low-density a-InGaZnO₄ model with ρ = 4.75 g·cm⁻³, Ga atom (bonded to 4 O; 3.71 Å from the defect) at an O vacancy holding one H (charge +1; as H on metal; the missing O was bonded to 2 In and 1 Zn; nearest metals In at 2.1 Å, Zn at 2.5 Å, In at 2.6 Å, Zn at 2.9 Å and Zn at 3.7 Å) by HSE06 on r²SCAN geometries (remark: such values missed their lab check; a learned potential made the glass) -> quadrupole coupling C_Q of ⁷¹Ga -19.3 MHz
a-Ga-Zn-O (cation ratio Ga:Zn = 2:1), Ga atom (bonded to 4 O and 1 H; to 4 O without the defect; 1.87 Å from the defect) at an O vacancy holding two H (charge 0; as two H on metals; the missing O was bonded to 3 Ga; nearest metals Ga at 1.6 Å, Ga at 2.2 Å, Ga at 3.1 Å, Zn at 3.2 Å and Ga at 3.3 Å) by HSE06 on r²SCAN geometries (remark: such values missed their lab check; a learned potential made the glass; the sign means little, as η is near 1) -> quadrupole coupling C_Q of ⁷¹Ga -27.6 MHz
amorphous multicomponent oxide with In, Ga and Zn cations in a mole ratio of 4:1:1, Ga atom (bonded to 4 O; to 5 O without the defect; 2.38 Å from the defect) at an O vacancy holding two H (charge +2; as one H on metal and a hydroxyl; the missing O was bonded to 3 In and 1 Ga; nearest metals In at 2.2 Å, In at 2.2 Å, In at 2.3 Å, Ga at 2.4 Å and In at 3.1 Å) by HSE06 on r²SCAN geometries (remark: such values missed their lab check; a learned potential made the glass; the sign means little, as η is near 1) -> quadrupole coupling C_Q of ⁷¹Ga 13.5 MHz
a-In-Ga-O (cation ratio In:Ga = 1:1), Ga atom (bonded to 5 O; to 4 O without the defect; 3.21 Å from the defect) at interstitial H (charge -1; as H on metal; nearest metals Ga at 1.5 Å, In at 1.9 Å, In at 3.1 Å, Ga at 3.2 Å and Ga at 3.2 Å) by HSE06 on r²SCAN geometries (remark: such values missed their lab check; a learned potential made the glass; usually not the lowest form at this charge; the sign means little, as η is near 1) -> quadrupole coupling C_Q of ⁷¹Ga 15.5 MHz
amorphous In-Ga-Zn oxide (In:Ga:Zn = 1:3:2), Ga atom (bonded to 5 O at 1.86 to 2.09 Å), defect-free, quenched sample 5 by r²SCAN (remark: such values missed their lab check; a learned potential made the glass) -> quadrupole coupling C_Q of ⁷¹Ga 13.3 MHz, field-gradient asymmetry η 0.49
amorphous Ga₂O₃, Ga atom (bonded to 4 O at 1.83 to 1.90 Å) (the lower in coupling of 2 such), pristine, quenched model 1 by r²SCAN with semicore states (remark: such values missed their lab check; a learned potential made the glass) -> quadrupole coupling C_Q of ⁷¹Ga -28.5 MHz
a-Ga-Zn-O (cation ratio Ga:Zn = 5:1), Ga atom (neighbours O at 1.85, 1.86 and 1.88 Å; H at 1.69 and 1.76 Å; nearest metal Ga at 2.86 Å; 1.64 Å from the defect) at an O vacancy holding two H (charge 0; as two H on metals; the missing O was bonded to 3 Ga; nearest metals Ga at 1.6 Å, Ga at 2.0 Å, Ga at 2.1 Å, Ga at 3.5 Å and Ga at 3.5 Å) by HSE06 on r²SCAN geometries (remark: such values missed their lab check; a learned potential made the glass) -> quadrupole coupling C_Q of ⁷¹Ga -11.6 MHz, field-gradient asymmetry η 0.56
a-In-Ga-O (cation ratio In:Ga = 3:1), Ga atom (bonded to 5 O at 1.85 to 2.08 Å), pristine, quenched model 3 by r²SCAN with semicore states (remark: such values missed their lab check; a learned potential made the glass) -> quadrupole coupling C_Q of ⁷¹Ga -6.6 MHz
amorphous multicomponent oxide with In, Ga and Zn cations in a mole ratio of 2:3:1, Ga atom (bonded to 4 O; to 5 O without the defect; 2.26 Å from the defect) at an O vacancy (charge +2; the missing O was bonded to 1 In and 2 Ga; nearest metals In at 2.2 Å, Ga at 2.2 Å, Ga at 2.3 Å, In at 3.4 Å and Zn at 3.4 Å) by LAK on r²SCAN geometries (remark: such values missed their lab check; a learned potential made the glass) -> quadrupole coupling C_Q of ⁷¹Ga 17.6 MHz
a-Ga-Zn-O (cation ratio Ga:Zn = 1:2), Ga atom (bonded to 4 O; 3.69 Å from the defect) at interstitial H (charge +1; as a hydroxyl; nearest metals Ga at 2.4 Å, Zn at 2.5 Å, Zn at 2.6 Å, Ga at 2.8 Å and Zn at 3.1 Å) by r²SCAN (remark: such values missed their lab check; a learned potential made the glass) -> quadrupole coupling C_Q of ⁷¹Ga 17.8 MHz, field-gradient asymmetry η 0.72
amorphous multicomponent oxide with In, Ga and Zn cations in a mole ratio of 2:2:1, Ga atom (bonded to 5 O at 1.87 to 1.98 Å), pristine, quenched model 2 by r²SCAN with semicore states (remark: such values missed their lab check; a learned potential made the glass) -> quadrupole coupling C_Q of ⁷¹Ga -6.0 MHz
amorphous multicomponent oxide with In, Ga and Zn cations in a mole ratio of 1:2:1, Ga atom (bonded to 4 O; 2.99 Å from the defect) at interstitial H (charge +1; as a hydroxyl; nearest metals Ga at 2.4 Å, Ga at 2.4 Å, Zn at 2.4 Å, Ga at 2.7 Å and Zn at 2.9 Å) by r²SCAN (remark: such values missed their lab check; a learned potential made the glass) -> quadrupole coupling C_Q of ⁷¹Ga 19.7 MHz, field-gradient asymmetry η 0.81
amorphous In-Ga-Zn oxide (In:Ga:Zn = 4:2:3), Ga atom (bonded to 4 O; 3.70 Å from the defect) at an O vacancy (charge +2; the missing O was bonded to 1 Ga and 2 Zn; nearest metals Zn at 2.0 Å, Ga at 2.1 Å, Zn at 2.3 Å, In at 3.5 Å and Ga at 3.6 Å) by r²SCAN (remark: such values missed their lab check; a learned potential made the glass) -> quadrupole coupling C_Q of ⁷¹Ga -15.9 MHz, field-gradient asymmetry η 0.81
amorphous In-Ga-Zn oxide (In:Ga:Zn = 1:1:2), Ga atom (bonded to 4 O; 3.10 Å from the defect) at an O vacancy holding one H (charge +1; as H on metal; the missing O was bonded to 1 In and 2 Zn; nearest metals Zn at 1.8 Å, In at 2.0 Å, Zn at 2.8 Å, Zn at 2.9 Å and Zn at 3.0 Å) by r²SCAN (remark: such values missed their lab check; a learned potential made the glass) -> quadrupole coupling C_Q of ⁷¹Ga 10.5 MHz, field-gradient asymmetry η 0.71
amorphous multicomponent oxide with In, Ga and Zn cations in a mole ratio of 3:2:1, Ga atom (neighbours O at 1.86, 1.89, 1.91 and 2.04 Å; H at 1.81 Å; nearest metal In at 3.04 Å; 1.81 Å from the defect) at interstitial H (charge -1; as H on metal; nearest metals Ga at 1.8 Å, In at 2.0 Å, Zn at 2.4 Å, In at 2.5 Å and Ga at 2.8 Å) by r²SCAN (remark: such values missed their lab check; a learned potential made the glass; usually not the lowest form at this charge; includes a lasting rearrangement of the glass) -> quadrupole coupling C_Q of ⁷¹Ga 18.2 MHz, field-gradient asymmetry η 0.35
a-In-Ga-O (cation ratio In:Ga = 2:1), Ga atom (bonded to 4 O at 1.81 to 1.92 Å), pristine, quenched model 1 by r²SCAN (remark: such values missed their lab check; a learned potential made the glass) -> quadrupole coupling C_Q of ⁷¹Ga -24.0 MHz, field-gradient asymmetry η 0.78